Computed values

[MACE-MPA-0 (machine-learned potential)] tetragonal FeW4 (I4/m, no. 87): cell volume per atom = 15.2 A^3/atom
[DFT (PBEsol)] cubic Cu4CoNb (F-43m, no. 216), (001) biaxial strain, ε = -1.5%: strain-induced change in total energy = 6.093 meV/atom, avg. in-plane stress (+ = tension) = -5.511 GPa
[RPA@r2SCAN] rhombohedral silver aluminum sulfide (AgAlS2) (R-3m, no. 166): E_f = -0.98 eV atom⁻¹
[DFT (PBEsol)] tetragonal NiPd9Sb2 (P4/mmm, no. 123): crystallographic density Dx = 11.54 g/cm^3, avg. NN distance rNN = 2.731 Å, a = 3.945 Å, cell parameter along the c axis = 11.65 Å, ⟨dNN⟩ (Sb site, 12-fold coordination) = 2.803 Å